First-principles data

1. PbGaSbO6 (space group P-31c): DFT (r2SCAN) V/N 11.7 Å³ per atom